Formula; Case; Functional; Remark; Result
a-InGaZnO4 at a low density of 4.75 g/cm³; "In atom (bonded to 4 O; to 5 O without the defect; 2.32 Å from the defect) at an O vacancy (charge +2; the missing O was bonded to 1 In, 1 Ga and 1 Zn; nearest metals In at 2.3 Å, Zn at 2.4 Å, Ga at 2.7 Å, Zn at 2.9 Å and Zn at 3.5 Å)"; HSE06 on r2SCAN geometries; "such values missed their lab check, which had only other elements; a learned potential made the glass; includes a lasting rearrangement of the glass"; quadrupole coupling C_Q of ¹¹⁵In 641 MHz
In-Ga-Zn oxide (amorphous, 2:1:1 metal atomic ratio); "In atom (bonded to 4 O; to 5 O without the defect; 2.68 Å from the defect) at an O vacancy (charge 0; the missing O was bonded to 4 In; nearest metals In at 1.7 Å, In at 1.9 Å, In at 2.4 Å, In at 2.7 Å and In at 3.6 Å)"; LAK on r2SCAN geometries; "such values missed their lab check, which had only other elements; a learned potential made the glass"; quadrupole coupling C_Q of ¹¹⁵In -241 MHz
non-crystalline In-Ga oxide of metal composition In:Ga = 3:1; In atom (bonded to 6 O at 2.09 to 2.33 Å), pristine, quenched model 1; r2SCAN; "such values missed their lab check, which had only other elements; a learned potential made the glass; the sign means little, as η is near 1"; "quadrupole coupling C_Q of ¹¹⁵In 220 MHz; field-gradient asymmetry η 0.97"
In-Ga-Zn oxide (amorphous, 4:2:3 metal atomic ratio); "In atom (bonded to 5 O and 1 H; to 6 O without the defect; 2.34 Å from the defect) at an O vacancy holding one H (charge +1; as H on metal; the missing O was bonded to 3 In and 1 Zn; nearest metals In at 2.1 Å, In at 2.3 Å, Zn at 2.3 Å, In at 2.4 Å and Zn at 3.2 Å)"; r2SCAN; "such values missed their lab check, which had only other elements; a learned potential made the glass"; "quadrupole coupling C_Q of ¹¹⁵In -120 MHz; field-gradient asymmetry η 0.44"
non-crystalline In-Ga oxide of metal composition In:Ga = 1:1; In atom (bonded to 7 O at 2.09 to 2.53 Å), pristine, quenched model 4; r2SCAN with semicore states; "such values missed their lab check, which had only other elements; a learned potential made the glass"; quadrupole coupling C_Q of ¹¹⁵In -201 MHz